With DFT-HSE06, we obtain for a carbon dopant on an indium site (C_{In}) in zinc-blende indium monoarsenide (remark: this charge state isn't settled) a C–As nearest-neighbour bond length for charge +1 of 2.11 angstrom and an off-center displacement of C (charge state +1) of 0.04 angstrom.